Simulation summary

La3Te2S (P-3m1)
functional: DFT (r2SCAN)
electronic DOS in a window of about ±0.4 eV centered on the Fermi energy: 0.629 states/eV per atom

AgGa2Al5 (C2/m), neutral Ag-on-Al antisite (site 4 of 4), 32-atom cell
functional: MS0
electronic DOS in a window of about ±0.4 eV centered on the Fermi energy: 0.349 states/eV per atom

NbTi5O12 (C2/m), neutral H at an interstitial site, 36 atoms/cell
functional: DFT (r2SCAN)
electronic DOS in a window of about ±0.4 eV centered on the Fermi energy: 0.496 states/eV per atom

Fe2ZnAl (I-4m2), Ag-on-Zn substitution, 1-in-9 replacement
functional: r2SCAN+rVV10
electronic DOS in a window of about ±0.4 eV centered on the Fermi energy: 0.520 states/eV per atom
spin polarization near E_F: -44.43 %
total spin moment m_s of the cell: 45.1 Bohr magnetons
largest single-site spin moment (m_max): 2.707 Bohr magnetons

Sr2AgCu3P4 (C222), Au-on-Cu substitution (5-fold site), 1-in-9 replacement
functional: DFT (r2SCAN)
electronic DOS in a window of about ±0.4 eV centered on the Fermi energy: 0.333 states/eV per atom

CrPt2Ni (P4/mmm), W-on-Cr substitution, 12.5% W doping
functional: HISS
remark: doubtful: the cell isn't fully relaxed
electronic DOS in a window of about ±0.4 eV centered on the Fermi energy: 0.358 states/eV per atom
spin polarization near E_F: 34.20 %
total spin moment m_s of the cell: 32.9 Bohr magnetons
largest single-site spin moment (m_max): 3.690 Bohr magnetons

MgV2O4 (I41/amd), Zn substituting for V, 1 in 8
functional: DFT (PBEsol)
electronic DOS in a window of about ±0.4 eV centered on the Fermi energy: 0.591 states/eV per atom
spin polarization near E_F: 3.15 %
total spin moment m_s of the cell: 1.417 Bohr magnetons
largest single-site spin moment (m_max): 1.297 Bohr magnetons

AlB2-type scandium diboride, Pb-on-Sc substitution, 12.5% Pb doping
functional: r2SCAN+SOC
electronic DOS in a window of about ±0.4 eV centered on the Fermi energy: 0.297 states/eV per atom

SrFe2P4 (I4/mmm), S-on-P substitution, 1-in-16 replacement
functional: DFT (r2SCAN)
electronic DOS in a window of about ±0.4 eV centered on the Fermi energy: 0.521 states/eV per atom

Hf2TaSnS8 (P3m1)
functional: MS0
electronic DOS in a window of about ±0.4 eV centered on the Fermi energy: 0.190 states/eV per atom

Zr2Co2Au (P4/mbm)
functional: DFT (r2SCAN)
electronic DOS in a window of about ±0.4 eV centered on the Fermi energy: 0.867 states/eV per atom

V2Fe3Pt3 (Pmmm), neutral Pt-on-vanadium antisite, 32 atoms/cell
functional: DFT (PBEsol)
remark: doubtful
electronic DOS in a window of about ±0.4 eV centered on the Fermi energy: 0.809 states/eV per atom
spin polarization near E_F: -49.33 %
total spin moment m_s of the cell: 18.56 Bohr magnetons
largest single-site spin moment (m_max): 2.693 Bohr magnetons

ZrTiSe4 (P2/m)
functional: HSE06+D3(BJ)
electronic DOS in a window of about ±0.4 eV centered on the Fermi energy: 0.092 states/eV per atom

Ta2Ru3In (P4/mmm), neutral vacancy on the In sublattice, 24 atoms/cell
functional: DFT (PBEsol)
electronic DOS in a window of about ±0.4 eV centered on the Fermi energy: 0.557 states/eV per atom

Ba2Ga3Si (P-6m2), Cu-on-Si substitution, 1-in-4 replacement
functional: DFT (r2SCAN)
electronic DOS in a window of about ±0.4 eV centered on the Fermi energy: 0.538 states/eV per atom

Ge3Si (R-3), As-on-Si substitution, 1-in-16 replacement
functional: r2SCAN+rVV10
electronic DOS in a window of about ±0.4 eV centered on the Fermi energy: 0.183 states/eV per atom

Fe5Al8 (I-43m), Pd substituting for Fe (12-fold site), 1 in 10
functional: rMS-RPBEl
electronic DOS in a window of about ±0.4 eV centered on the Fermi energy: 0.410 states/eV per atom
spin polarization near E_F: -45.33 %
total spin moment m_s of the cell: 14.14 Bohr magnetons
largest single-site spin moment (m_max): 2.093 Bohr magnetons

Mo2Ru3Co3 (P-6m2), neutral vacancy on the Co sublattice, 24 atoms/cell
functional: AM05
electronic DOS in a window of about ±0.4 eV centered on the Fermi energy: 1.056 states/eV per atom

SrRh6GeAs3 (P-6m2), Sn substituting for As, 1 in 9
functional: optB88-vdW
electronic DOS in a window of about ±0.4 eV centered on the Fermi energy: 0.468 states/eV per atom

CaNb3O6 (Immm), Cl-on-O substitution (site 3 of 3), 1-in-24 replacement
functional: hybrid DFT (HSE06)
electronic DOS in a window of about ±0.4 eV centered on the Fermi energy: 0.171 states/eV per atom

MgY2AlN (P4/mmm)
functional: HSE12s
electronic DOS in a window of about ±0.4 eV centered on the Fermi energy: 0.139 states/eV per atom

La3RhZn3SnGe (P-6)
functional: vdW-DF2
electronic DOS in a window of about ±0.4 eV centered on the Fermi energy: 0.457 states/eV per atom

ZrTaSe4 (P-3m1), Br-on-Se substitution (next to 3 Ta), 1-in-16 replacement
functional: vdW-DF3-opt1
electronic DOS in a window of about ±0.4 eV centered on the Fermi energy: 0.373 states/eV per atom

Ti8CO4 (P-4m2), neutral Ti self-interstitial, 26 atoms/cell
functional: DFT (PBEsol)
electronic DOS in a window of about ±0.4 eV centered on the Fermi energy: 0.582 states/eV per atom

VCr2AlB4 (Pmmm), Fe-on-Cr substitution, 1-in-8 replacement
functional: MS-B86bl
electronic DOS in a window of about ±0.4 eV centered on the Fermi energy: 0.370 states/eV per atom

Mg5In2Ga (C2/m)
functional: DFT (r2SCAN)
electronic DOS in a window of about ±0.4 eV centered on the Fermi energy: 0.343 states/eV per atom

titanium diselenide (C2/m), Nb-on-Ti substitution, 1-in-12 replacement
functional: GFN1-xTB (tight binding)
electronic DOS in a window of about ±0.4 eV centered on the Fermi energy: 1.628 states/eV per atom

BaNb7O9 (P4/mmm), Ag substituting for Nb (site 3 of 3), 14.3% Ag
functional: DFT (r2SCAN)
electronic DOS in a window of about ±0.4 eV centered on the Fermi energy: 0.263 states/eV per atom

ScPd2AgGa2 (P-3m1), neutral vacancy on the Pd sublattice, 36 atoms/cell
functional: HSE12s
electronic DOS in a window of about ±0.4 eV centered on the Fermi energy: 0.362 states/eV per atom

AuBiTe (P2_13)
functional: r2SCAN+D3(BJ)-ATM+SOC
electronic DOS in a window of about ±0.4 eV centered on the Fermi energy: 0.396 states/eV per atom

Ca2Pd3Sb4 (I4/mmm), neutral vacancy on the Pd sublattice (site 2 of 3), 36 atoms/cell
functional: DFT (r2SCAN)
electronic DOS in a window of about ±0.4 eV centered on the Fermi energy: 0.382 states/eV per atom

D019 Ti3In, Au-on-In substitution, 1-in-6 replacement
functional: r2SCAN+SOC
electronic DOS in a window of about ±0.4 eV centered on the Fermi energy: 1.189 states/eV per atom